DFT results

polar Pca2₁ ZrO2 containing Sr on 3.12% of cation sites together with compensating O-site vacancies on 1.56% of O sites, (111) film at +2% biaxial strain, one quasi-random Zr31SrO63 cell, uniform polarization reversal with oxygen crossing the cation planes, through Pbcm
functional: r2SCAN+rVV10
volume per cation site (at the transition state): 34.36 Å³
computed band gap (at the transition state): 3.8 eV

polar orthorhombic Hf0.5Zr0.5O2 (space group Pca2₁), (001) film at +3% biaxial strain, one quasi-random Hf16Zr16O64 cell
functional: r2SCAN+rVV10
volume per cation site: 34.97 Å³
mean polar displacement of the anions from their fluorite sites: 0.245 Å
mean in-plane stress (positive if tensile): 11.6 GPa

layered h-Al0.75Sc0.25N (constrained flat) with 18.8 cat.% Mg and charge-compensating nitrogen vacancies (6.25% of N sites), stress-free, one quasi-random Al27Sc12Mg9N45 cell
functional: r2SCAN+rVV10
volume per cation site: 22.14 Å³
c/a ratio: 1.244

wurtzite ZnO with 16.7% Na and 16.7% Al on the cation sublattice, stress-free, one quasi-random Zn32Na8Al8O48 cell, uniform polarization reversal through the layered hexagonal structure
functional: r2SCAN+rVV10
volume per cation site (at the transition state): 22.55 Å³
c/a ratio (at the transition state): 1.299
computed band gap (at the transition state): 1.4 eV

wz-GaN with a cation-site Sc concentration of 25%, (0001) film at -3% biaxial strain, one quasi-random Ga36Sc12N48 cell, lowest unconstrained path found for polarization reversal in 48 formula units
functional: r2SCAN+rVV10
volume per cation site (at the transition state): 23.73 Å³
c/a ratio (at the transition state): 1.722
computed band gap (at the transition state): 2.8 eV

wurtzite GaN with 12.5% Li and 25% Si on the cation sublattice, stress-free, one quasi-random Ga30Si12Li6N48 cell
functional: r2SCAN+rVV10
volume per cation site: 21.29 Å³
c/a ratio: 1.627
mean internal parameter u: 0.3768

polar o-HfO2 with 6.25% of the cations replaced by Ti, (111) film at +3% biaxial strain, one quasi-random Hf30Ti2O64 cell, uniform polarization reversal with the polar and spacer layers swapping roles
functional: r2SCAN+rVV10
volume per cation site (at the transition state): 35.06 Å³
computed band gap (at the transition state): 3.8 eV

polar Pca2₁ Hf0.5Zr0.5O2 containing Sc on 6.25% of cation sites together with compensating O-site vacancies on 1.56% of O sites, (001) film at +1% biaxial strain, one quasi-random Hf15Zr15Sc2O63 cell, uniform polarization reversal with the polar and spacer layers swapping roles
functional: r2SCAN+rVV10
volume per cation site (at the transition state): 34.23 Å³
computed band gap (at the transition state): 4.0 eV

Pca2₁ ZrO2 with Y on 6.25% and Ta on 6.25% of the cation sites, (001) film at -2% biaxial strain, one quasi-random Zr28Y2Ta2O64 cell, uniform polarization reversal through the tetragonal structure
functional: r2SCAN+rVV10
volume per cation site (at the transition state): 33.16 Å³
computed band gap (at the transition state): 4.2 eV

Y–Ti co-doped polar o-phase HfO2 (Pca2_1) with Y on 6.25% and Ti on 3.12% of cation sites, compensated by vacancies on 1.56% of O sites, stress-free, one quasi-random Hf29Y2TiO63 cell
functional: r2SCAN+rVV10
volume per cation site: 33.41 Å³
mean polar displacement of the anions from their fluorite sites: 0.266 Å

orthorhombic antipolar ZrO2 (space group No. 61, Pbca) containing aluminum on 9.38% and vanadium on 9.38% of its cation sites, stress-free, one quasi-random Zr26Al3V3O64 cell
functional: r2SCAN+rVV10
volume per cation site: 32.88 Å³

rocksalt-structured AlN with 16.7% of its cation sites taken by Ca and 16.7% by Si, stress-free, one quasi-random Al32Ca8Si8N48 cell
functional: r2SCAN+rVV10
volume per cation site: 19.18 Å³

tetragonal (P42/nmc) HfO2:Tm with Tm at a cation-site fraction of 12.5% and compensating V_O at an O-site fraction of 3.12%, stress-free, one quasi-random Hf28Tm4O62 cell
functional: r2SCAN+rVV10
remark: the tetragonal cell is distorted, and is tetragonal only on average; the atoms moved further after the cell was relaxed, which leaves some stress; nearer to cubic than to tetragonal
volume per cation site: 33.26 Å³

h-BN-like GaN with 12.5% Hf and 4.17% compensating vacancies on the cation sublattice, constrained to be planar, stress-free, one quasi-random Ga40Hf6N48 cell
functional: r2SCAN+rVV10
volume per cation site: 22.83 Å³
c/a ratio: 1.400

wurtzite GaN with Mg on 6.25% of the cation sites and W on 2.08% of the cation sites, stress-free, one quasi-random Ga44Mg3WN48 cell
functional: r2SCAN+rVV10
volume per cation site: 22.91 Å³
c/a ratio: 1.623
mean internal parameter u: 0.3778

polar Pca2₁ HfO2 containing Er on 6.25% of cation sites together with compensating O-site vacancies on 1.56% of O sites, (001) film at -2% biaxial strain, one quasi-random Hf30Er2O63 cell
functional: r2SCAN+rVV10
volume per cation site: 32.56 Å³
mean polar displacement of the anions from their fluorite sites: 0.285 Å
mean in-plane stress (positive if tensile): -10.1 GPa